hexagonal YNiAs in P-6m2; DFT-r2SCAN; volume: 18 Å³ per atom
Mg2PtO4 in Cmmm, temperature: 300; Boltzmann equation in PET-OMAD, on a structure that the potential relaxed and DFT didn't; share of the lattice thermal conductivity that is tunnelling between modes at 300 K by the Boltzmann equation in a learned potential: 1 %; share of the heat-carrying phonons' scattering that is by four-phonon collisions at 300 K by the Boltzmann equation in a learned potential: 6 %; free path beyond which half of the heat is carried at 300 K by the Boltzmann equation in a learned potential: 44.0 nm